DFT results

Te substituting for S in Rb2Zn3S4 (Ibam) (1 in 16) was studied in r2SCAN+D3(BJ), where its substitution energy equals 1.20 eV.
Within hybrid DFT (HSE06), the Ag2HgGeSSe3(010) surface (Cm, monoclinic) (4.1 Å thick film) is found to have a surface formation energy of 0.32 J m⁻².
V_{Cs}× (9-fold site) in Cs3IrF6 (C2/m, monoclinic) (supercell size: 30 atoms) was studied in HSE03 (remark: doubtful: differences from other cells or methods may come from unequal k-meshes, smearings or other settings), where its largest local magnetic moment (spin contribution) equals 0.413 μ_B.
Within DFT-PBEsol, AlZn7S5Te3 (P1, triclinic) (dopants close together) (remark: doubtful: the reference from which the result counts may be unsound) is found to have a pair interaction energy (negative = attractive) of -0.473 eV.
MgAg6Al (P4/mmm, tetragonal) was studied in r2SCAN+rVV10, where its density of states within about 0.4 eV of the Fermi energy equals 0.268 states/eV per atom.
Within vdW-DF2, Mg_{Sc} in ScHfSb (P4/nmm, tetragonal) (1 out of 8) is found to have a density of states within about 0.4 eV of the Fermi energy of 0.793 states/eV per atom.
Within PET-OMAD-S (machine-learned potential), Ag2SiTe3 (P21/c, monoclinic) (remark: without LO-TO splitting) is found to have a highest-frequency Γ mode without LO–TO splitting of 369 cm⁻¹.
Mg3Cd3Hg9P2Te13 (Cm, monoclinic) (dopants close together) was studied in N12 (remark: doubtful: it includes the strain energy of another functional's geometry), where its pair interaction energy (negative = attractive) equals -0.129 eV.
Hf2Zr2TaS10 (P-3m1) was studied in r2SCAN+D3(BJ), where its density of states within about 0.4 eV of the Fermi energy equals 0.206 states/eV per atom.
N_{C} (site 3 of 4) in disilicon carbide (Cm, monoclinic) (8.33% N substitution) was studied in DFT (r2SCAN), where its lattice parameter a equals 14.63 Å, its cell parameter along the b axis equals 3.293 Å, its c lattice constant equals 7.247 Å, its average nearest-neighbor distance at the doped site equals 1.588 Å and its relative change in volume per atom equals -0.513 %.
V_{Sc}× in ScCr2AlO6 (R3, rhombohedral) (40-atom supercell, referenced to the pure elements) was studied in DFT-PBEsol, where its formation enthalpy equals 7.22 eV.
A (11-20)-oriented film of Zr2WVC4 (approximately 8 Å thick, with Hf on the outermost Zr sites) was studied in DFT (r2SCAN), where its electron work function equals 3.67 eV.
A neutral Pt vacancy (site 3 of 3) in SnPt3SSe7 (P3m1) (48-atom cell, from the pure elements) was studied in r2SCAN+D3(BJ), where its formation enthalpy equals 3.65 eV.
Se substituting for W in WP2 (Cmc21) (1 in 12) was studied in r2SCAN+rVV10+SOC, where its density of states within about 0.4 eV of the Fermi energy equals 0.173 states/eV per atom.
Within BEEF-vdW, V_{Hg}× in ordered Cd0.75Hg0.25Se (Pm, monoclinic) (32-atom supercell, referenced to the pure elements) (remark: doubtful: it includes the strain energy of another functional's geometry) is found to have a formation enthalpy of 1.66 eV.
Within DFT (r2SCAN), MgRh2Ni (I-4m2, tetragonal) is found to have a lattice parameter a of 3.745 Å and a c lattice constant of 7.637 Å.